DFT results

According to r²SCAN+rVV10, orthorhombic Pbcn HfO2 (lattice-matched to the polar phase's (101) plane under +1% biaxial strain, in its own preferred orientation by energy) has an effective CN of Hf of 5.8, a mean Hf bond length of 2.091 Å, an effective CN of O of 2.9 and a mean O bond length of 2.092 Å.
At the r²SCAN+rVV10 level, the polar o-phase of Hf0.5Zr0.5O2 (Pca2₁) ((001)-oriented film at -3% biaxial strain, single Hf16Zr16O64 special quasirandom structure) shows an effective CN of Hf of 6.8, a mean Hf bond length of 2.109 Å, an effective CN of Zr of 6.8, a mean Zr bond length of 2.120 Å, an effective CN of O of 3.4 and a mean O bond length of 2.112 Å.